Simulation summary

r²SCAN, from the optical spectrum run on Sr2Te5Br2 (No. 63) finished: conduction-electron plasma energy = 6.34 eV
r²SCAN, from the optical spectrum run on Ti4Mg8O7N5 (No. 12) finished: conduction-electron plasma energy = 3.02 eV
r²SCAN, from the optical spectrum run on Sc3O2S2 (No. 166) finished: conduction-electron plasma energy = 2.84 eV
r²SCAN, from the optical spectrum run on Sr3BiF4 (strontium bismuth fluoride) (No. 123) finished: conduction-electron plasma energy = 3.66 eV
r²SCAN, from the optical spectrum run on K3AgAu3 intermetallic (No. 63) finished: conduction-electron plasma energy = 3.68 eV
r²SCAN, from the optical spectrum run on Sc17CO6N10 (No. 12) finished: conduction-electron plasma energy = 4.43 eV
r²SCAN, from the optical spectrum run on TiW2Re intermetallic (No. 216) finished: conduction-electron plasma energy = 6.26 eV
PBEsol, from the optical spectrum run on rhombohedral NiLaO3, wavelength: 555, thickness: 200 finished: conduction-electron plasma energy = 3.63 eV
r²SCAN+rVV10, from the optical spectrum run on LiMg4Cu4Ge4 (lithium magnesium copper germanide) (No. 25) finished: conduction-electron plasma energy = 4.93 eV
r²SCAN, from the optical spectrum run on Li4MgZn12Al12 intermetallic (No. 217) finished: conduction-electron plasma energy = 4.04 eV
r²SCAN, from the optical spectrum run on Cu7Ge2 (copper germanide) (No. 189) finished: conduction-electron plasma energy = 6.16 eV
r²SCAN, from the optical spectrum run on Ti2InN (P63/mmc) finished: conduction-electron plasma energy = 3.39 eV
r²SCAN, from the optical spectrum run on Cu2In9N8 (copper indium nitride) (No. 119) finished: conduction-electron plasma energy = 1.76 eV
r²SCAN, from the optical spectrum run on SrCaNi2H6 (P4/mmm) finished: conduction-electron plasma energy = 5.00 eV
r²SCAN, from the optical spectrum run on Ir2Si3 (iridium silicide) (No. 194), wavelength: 633, thickness: 10 finished: conduction-electron plasma energy = 5.83 eV
r²SCAN, from the optical spectrum run on ZnTh6S4 (zinc thorium sulfide) (No. 63) finished: conduction-electron plasma energy = 2.47 eV